Computed values

| crystal | symmetry | functional | average Bader volume of Cu [Å^3] | average Bader volume of Ti [Å^3] | average Bader volume of Se [Å^3] |
|---|---|---|---|---|---|
| CuTi2Se4 | C2/m | r²SCAN | 12.0 | 9.9 | 26.3 |